DFT results

r2SCAN meta-GGA run on Fe2Ni in Cmcm, (131) surface, ending in Fe2Ni over Fe2Ni finished: outward shift δz of outer Ni atoms with respect to mid-slab = -0.16 Å
r2SCAN meta-GGA run on tetragonal LaScGe in I4/mmm, neutral vacant germanium site, Ge-rich growth conditions finished: unrelaxed defect formation energy = 3.57 eV, change in net magnetisation = 1.3 Bohr magnetons
r²SCAN with HSE06 band edges run on β-calcium nitride, interstitial lithium atom, under the most favorable growth conditions for the defect finished: E_form at the VBM (q = +1) = -0.16 eV, E_form at the VBM (q = 0) = 1.53 eV
HSE06 hybrid DFT run on monoclinic AgGaTeS in Cc, (221)-oriented surface, outermost layer AgS, subsurface AgGa2Te2S, from the bulk band edges finished: electron affinity = 4.12 eV